Simulation summary

According to r²SCAN+rVV10 shifted to the HSE06 gap, NiSc<sub>7</sub>Br<sub>12</sub> (space group R-3) has a long-wavelength refractive index of 2.67, a high-frequency dielectric constant ε<sub>∞</sub> of 7.12, an index of refraction n for 589 nm light of 2.50, a long-wavelength birefringence of 0.234, a 589 nm birefringence of 0.818 and an energy at which direct absorption first reaches 1 per micrometre of 1.09 eV. At the r²SCAN+rVV10 level, TiNbTe<sub>4</sub> (space group P2/m) shows a V/N of 28 A^3/atom. According to r2SCAN meta-GGA, La<sub>2</sub>CuAu (space group Amm2) has a real part of the relative permittivity at 633 nm of -9.6 and an imaginary part of the relative permittivity at 633 nm of 12. At the r2SCAN meta-GGA level, Sc<sub>2</sub>PtAg (space group P4/mmm) shows an ε″ (interband, 3 eV) of 5.5 and an ε″ (interband, 5 eV) of 11. At the r²SCAN+rVV10 level, Cs2CeSnSe4 (space group P2/m) shows a conduction-band density-of-states effective mass of 20 m0, an effective density of states in the conduction band at 300 K of 2.3e+21 per cm³, an energy difference between the first and second conduction bands of 0.00 eV, an effective mass (holes) of 1.1 m0, a density of states effective mass of holes of 2.1 m0 and a 300 K effective density of valence-band states N<sub>V</sub> of 7.5e+19 per cm³. At the r²SCAN+rVV10 shifted to the HSE06 gap level, Ga<sub>2</sub>AlTe<sub>3</sub> (space group C2/m) shows a long-wavelength refractive index of 2.88, a high-frequency dielectric constant ε<sub>∞</sub> of 8.30, an index of refraction n for 589 nm light of 3.30, a long-wavelength birefringence of 0.119, a 589 nm birefringence of 0.204 and an energy at which direct absorption first reaches 1 per micrometre of 2.12 eV. According to r²SCAN+U+rVV10, KCaVCl<sub>6</sub> (space group P-31c) has an average electron effective mass of 12.00 m0. According to r²SCAN+U, TlIn<sub>2</sub>WF<sub>8</sub> (space group C2/m) has a hole effective mass at 7 degrees from the crystallographic c direction of 0.54 m0, a m<sub>h</sub> at 7° to the (100) plane normal of 3.2 m0 and a hole effective mass along the b axis of 12 m0. At the r²SCAN+rVV10 shifted to the HSE06 gap level, C<sub>17</sub>H<sub>12</sub>BrNO (space group P-1) shows a principal refractive index at 589 nm approximately along b* of 1.63, an index of refraction at 16° to the a-axis for a wavelength of 589 nm of 1.95 and a principal refractive index at 589 nm (axis inclined 19° to c) of 2.37. According to r2SCAN meta-GGA, CuZnP<sub>2</sub>O<sub>7</sub> (space group P-1) has a theoretical VBM–CBM gap of 1.9 eV. According to r²SCAN+rVV10 shifted to the HSE06 gap, cadmium dibromide (space group R-3m) has a long-wavelength refractive index of 2.00, a high-frequency dielectric constant ε<sub>∞</sub> of 3.99, an index of refraction n for 589 nm light of 2.05, a long-wavelength birefringence of 0.029, a 589 nm birefringence of 0.031 and an Abbe coefficient of 26. According to r2SCAN meta-GGA, Ca3Cd4ZnO8 (space group C2/m) has an average electron effective mass of 0.27 m0.